Computed values

Calculations on CaAu2S2 (I41/amd) with r²SCAN yield a ΔH$_{f}$ of -0.97 eV atom⁻¹.
With r²SCAN, we obtain for orthorhombic BaSr$_{2}$Fe$_{2}$N$_{4}$ (#71) a ΔH$_{f}$ of -0.66 eV atom⁻¹.
Calculations on Bi4PdO7 (C2/m) with r²SCAN yield a ΔH$_{f}$ of -1.08 eV atom⁻¹.
Calculations on orthorhombic SrRu$_{2}$Al$_{10}$ (#63) with r²SCAN yield a ΔH$_{f}$ of -0.47 eV atom⁻¹.
Calculations on tetragonal EuCuOTe (#129) with r²SCAN yield a ΔH$_{f}$ of -1.74 eV atom⁻¹.
Calculations on triclinic C$_{13}$H$_{18}$N$_{2}$O$_{2}$S (#2) with r2SCAN+rVV10 yield a ΔH$_{f}$ of -0.15 eV atom⁻¹.
With r2SCAN+U, we obtain for CsMo3O8 (P-3m1) a ΔH$_{f}$ of -2.08 eV atom⁻¹.
With r2SCAN+U, we obtain for La2MgCrO6 (P-1) a ΔH$_{f}$ of -3.22 eV atom⁻¹.
With r2SCAN+rVV10, we obtain for Na2TbYSe4 (P2/m) a ΔH$_{f}$ of -2.00 eV atom⁻¹.
Calculations on monoclinic Dy$_{12}$C$_{6}$I$_{17}$ (#15) with r2SCAN+rVV10 yield a ΔH$_{f}$ of -1.35 eV atom⁻¹.
With r²SCAN, we obtain for rhombohedral Y$_{6}$PtO$_{12}$ (#148) a ΔH$_{f}$ of -3.15 eV atom⁻¹.
Calculations on BaAu2InSn (I-4m2) with r²SCAN yield a ΔH$_{f}$ of -0.63 eV atom⁻¹.
Calculations on Hf3ZrZnGa11 (P4mm) with r²SCAN yield a ΔH$_{f}$ of -0.43 eV atom⁻¹.
Calculations on trigonal RbPbCrCl$_{6}$ (#149) with r2SCAN+U+rVV10 yield a ΔH$_{f}$ of -1.56 eV atom⁻¹.
With r²SCAN, we obtain for orthorhombic Gd$_{4}$Ni$_{13}$C$_{4}$ (#65) a ΔH$_{f}$ of -0.30 eV atom⁻¹.
Calculations on La4GaPS2 (P2/m) with r2SCAN+rVV10 yield a ΔH$_{f}$ of -1.81 eV atom⁻¹.
With r²SCAN, we obtain for tetragonal Y$_{2}$CoRu$_{3}$Si$_{4}$ (#115) a ΔH$_{f}$ of -0.90 eV atom⁻¹.
With r2SCAN+rVV10, we obtain for monoclinic FeN$_{2}$Se$_{2}$ (#12) a ΔH$_{f}$ of -0.15 eV atom⁻¹.
Calculations on tetragonal YCuIn$_{3}$ (#107) with r²SCAN yield a ΔH$_{f}$ of -0.35 eV atom⁻¹.
With r²SCAN, we obtain for orthorhombic CaCo$_{2}$Ga (#51) a ΔH$_{f}$ of -0.20 eV atom⁻¹.
With r²SCAN, we obtain for cubic Cs$_{2}$RbLuF$_{6}$ (#225) a ΔH$_{f}$ of -3.56 eV atom⁻¹.
With r2SCAN+rVV10, we obtain for Tl3Sr2US6 (C2/m) a ΔH$_{f}$ of -1.50 eV atom⁻¹.
Calculations on HfZr2AuN (P4/mmm) with r²SCAN yield a ΔH$_{f}$ of -1.05 eV atom⁻¹.
With r²SCAN, we obtain for hexagonal LuIr$_{3}$B$_{2}$ (#191) a ΔH$_{f}$ of -0.73 eV atom⁻¹.